Computed values

ordered Hf0.5Zr0.5Si2N3 (P3m1, No. 156); DFT-PBEsol; volume: 10.4 Å³/atom
CoVSe4 (Cmmm), at 10 GPa; BLYP; density of states within about 0.2 eV of the Fermi level: 0.892 states/eV per atom
rutile WO2 (P42/mnm); DFT (LDA) (remark: doubtful); density of states within about 0.2 eV of the Fermi level: 0.298 states/eV per atom
ordered Sr0.5Ca0.5ZrO3 (P4/mmm, No. 123); PBE+U; mean electron mass: 0.50 m_e
GeSi5 (P3m1, No. 156), +2% uniaxial strain along [0001]; DFT-PBE; volume: 21.2 Å³/atom
Ga4Al2P3Sb3 (P-4m2, No. 115), -2.4% uniaxial strain along [110]; HSE06@PBE; calculated smallest direct gap: 0.810 eV
La3Ge2N3O4 (Immm, No. 71); DFT-PBE; volume: 13.0 Å³/atom
NiBr2 (R-3m); PBE+D3(BJ); lattice constant a: 3.639 Å; lattice constant c: 18.14 Å; density: 5.232 g/cm³; mean distance to the nearest neighbour: 2.528 Å; shortest distance from Ni to its first shell of neighbours: 2.528 Å; longest distance from Ni to its first shell of neighbours: 2.528 Å; vs measured: a = 3.71, c = 18.3 Å (CdCl2 type, 298 K), density = 5.098 g/cm³ (300 K)
ordered In0.5Ga0.5AlO3 (Cm, No. 8), +1% biaxial strain in the (001) plane; MACE-MPA-0 (machine-learned potential); energy relative to the unstrained cell: 1.601 meV/atom; mean in-plane stress, positive in tension: 2.310 GPa
scandium aluminum nitride (Sc5AlN6) (P31m, No. 157); PET-OMat-S (machine-learned potential); bulk modulus: 158 GPa
Cu2SiO4 (I41/amd, No. 141); DFT-PBEsol; spin polarisation near the Fermi level: -5.34 %; largest spin moment on one atom: 0.582 μB
ScPb2TaO6 (Amm2), -0.5% uniaxial strain along [001]; DFT-PBEsol; energy relative to the unstrained cell: 0.143 meV/atom; uniaxial stress, positive in tension: -0.721 GPa